DFT results

* Ag₂CuPt₃ (space group P3̄m1, trigonal): DFT (PBEsol) C33 306.7 GPa, C44 42.69 GPa, ν (Hill average) 0.351, longitudinal acoustic velocity (polycrystalline average) 4.316 km s⁻¹, transverse acoustic velocity vT in polycrystalline form 2.067 km s⁻¹, Debye temperature ΘD from the average sound velocity 281.4 K
* BaS₃Sr₂ (space group P3̄m1, trigonal): DFT (PBEsol) C33 82.48 GPa, C44 40.20 GPa, ν (Hill average) 0.246, longitudinal acoustic velocity (polycrystalline average) 4.795 km s⁻¹, transverse acoustic velocity vT in polycrystalline form 2.784 km s⁻¹, Debye temperature ΘD from the average sound velocity 301.8 K
* BNaO₄Ti (space group I4̄, tetragonal): DFT (PBEsol) C33 108.2 GPa, C44 26.50 GPa, ν (Hill average) 0.265, longitudinal acoustic velocity (polycrystalline average) 6.214 km s⁻¹, transverse acoustic velocity vT in polycrystalline form 3.512 km s⁻¹, Debye temperature ΘD from the average sound velocity 498.4 K
* C₆HfNb₃Si₂ (space group P3m1, trigonal): DFT (PBEsol) C33 326.8 GPa, C44 37.17 GPa, ν (Hill average) 0.346, longitudinal acoustic velocity (polycrystalline average) 6.712 km s⁻¹, transverse acoustic velocity vT in polycrystalline form 3.254 km s⁻¹, Debye temperature ΘD from the average sound velocity 463.1 K
* AgGa₅Ta₂ (space group P4/mmm, tetragonal): DFT (PBEsol) C33 220.8 GPa, C44 62.57 GPa, ν (Hill average) 0.293, longitudinal acoustic velocity (polycrystalline average) 4.610 km s⁻¹, transverse acoustic velocity vT in polycrystalline form 2.495 km s⁻¹, Debye temperature ΘD from the average sound velocity 328.9 K
* As₂NbSi₂Zr (space group P4mm, tetragonal): DFT (PBEsol) C33 295.0 GPa, C44 86.10 GPa, intraband plasma frequency ωp (isotropic average) 3.562 eV, Drude ħω_p (ab-plane component) 4.117 eV, Drude plasma energy ħω_p along the c axis 2.040 eV, direction-averaged ρλ 23.34 10⁻¹⁶ Ω m²
* SrCuAsF (space group P4/nmm): vdW-DF2 C33 58.49 GPa, C44 28.77 GPa, ν (Hill average) 0.306, longitudinal acoustic velocity (polycrystalline average) 4.044 km s⁻¹, transverse acoustic velocity vT in polycrystalline form 2.136 km s⁻¹, Debye temperature ΘD from the average sound velocity 262.1 K
* Zr2TiNbN4 (space group I4/mmm): DFT (PBEsol) C33 625.7 GPa, C44 125.8 GPa, ν (Hill average) 0.257, longitudinal acoustic velocity (polycrystalline average) 8.422 km s⁻¹, transverse acoustic velocity vT in polycrystalline form 4.816 km s⁻¹, Debye temperature ΘD from the average sound velocity 718.4 K
* CaTe2 (space group I4/mcm): r2SCAN meta-GGA C33 62.01 GPa, C44 20.93 GPa, ν (Hill average) 0.259
* BCo₂ScSi (space group I4mm, tetragonal): HSE06 hybrid DFT C33 294.7 GPa, C44 131.1 GPa, ν (Hill average) 0.218, longitudinal acoustic velocity (polycrystalline average) 7.967 km s⁻¹, transverse acoustic velocity vT in polycrystalline form 4.782 km s⁻¹, Debye temperature ΘD from the average sound velocity 698.1 K
* SrRhSi (space group P4/nmm): HSE06 hybrid DFT C33 31.16 GPa, C44 22.68 GPa, ν (Hill average) 0.178, longitudinal acoustic velocity (polycrystalline average) 4.205 km s⁻¹, transverse acoustic velocity vT in polycrystalline form 2.632 km s⁻¹, Debye temperature ΘD from the average sound velocity 297.5 K
* BaBiHHg (space group P4/nmm, tetragonal): DFT (PBEsol) C33 49.84 GPa, C44 20.90 GPa, ν (Hill average) 0.277, longitudinal acoustic velocity (polycrystalline average) 2.659 km s⁻¹, transverse acoustic velocity vT in polycrystalline form 1.478 km s⁻¹, Debye temperature ΘD from the average sound velocity 168.2 K